Calculations on OH adsorbed on the Rh(111) surface with 1.9 preadsorbed EtCp ligands per nm² (slab cell with a surface area of 1.57 nm²) with rev-vdW-DF2 yield a net Bader charge on the adsorbate of -0.49 e, a work function change on adsorption of 0.02 eV and a highest harmonic wavenumber of the adsorbate of 3519 cm-1. Calculations on SiH<sub>3</sub>* on Si-terminated CoSi<sub>2</sub>(111) at a preadsorbed Cp coverage of 4.0 nm⁻² (slab cell with a surface area of 1.49 nm²) with rev-vdW-DF2 (remark: the layer rearranges into a higher form than its reference, and a lower one may exist; the layer has a lower arrangement that the search missed) yield a net Bader charge on the adsorbate of -0.05 e, a work function change on adsorption of 0.10 eV and a highest harmonic wavenumber of the adsorbate of 2101 cm-1. Calculations on NO adsorbed on CO-precovered Ir(111) with 7.8 CO per nm² (slab cell with a surface area of 1.03 nm²) with rev-vdW-DF2 yield a net Bader charge on the adsorbate of -0.53 e, a work function change on adsorption of 0.07 eV and a highest harmonic wavenumber of the adsorbate of 1438 cm-1. Calculations on OH adsorbed on CH<sub>2</sub>CHCHCH<sub>2</sub>-precovered Mo(110) with 1.8 CH<sub>2</sub>CHCHCH<sub>2</sub> per nm² (slab cell with a surface area of 1.12 nm²) with rev-vdW-DF2 (remark: the layer has a lower arrangement that the search missed) yield a net Bader charge on the adsorbate of -0.64 e, a work function change on adsorption of -0.30 eV and a highest harmonic wavenumber of the adsorbate of 3619 cm-1. With rev-vdW-DF2, we obtain for Ru(dmbd)(CO)3 adsorbed on Ru(10-15) precovered with 1.2 dmbd per nm² (1.69 nm² cell, dmbd: 2,3-dimethylbutadiene) (remark: an adsorbed state may be short-lived) a net Bader charge on the adsorbate of -1.61 e, a work function change on adsorption of 0.12 eV and a highest harmonic wavenumber of the adsorbate of 3093 cm-1. Calculations on Co(CO)<sub>4</sub> adsorbed on the mixed cobalt/silicon-terminated (100) face of CoSi already covered with 3.4 CO species per square nanometer (slab cell with a surface area of 1.17 nm²) with rev-vdW-DF2 (remark: it may split as it lands) yield a net Bader charge on the adsorbate of -1.01 e, a work function change on adsorption of 0.13 eV and a highest harmonic wavenumber of the adsorbate of 2057 cm-1. With rev-vdW-DF2, we obtain for CH<sub>3</sub>N(CH<sub>2</sub>)CH<sub>3</sub> adsorbate on NiAl(100), Al-terminated a net Bader charge on the adsorbate of -0.88 e, a work function change on adsorption (one adsorbate per 1.0 nm²) of -0.84 eV and a highest harmonic wavenumber of the adsorbate of 3008 cm-1. With rev-vdW-DF2, we obtain for AlCl₄ on the Al/Ru-terminated (110) surface of RuAl (remark: some starts fell apart, so it may be short-lived) a net Bader charge on the adsorbate of -0.65 e, a work function change on adsorption (one adsorbate per 1.01 nm²) of 0.55 eV and a highest harmonic wavenumber of the adsorbate of 546 cm-1.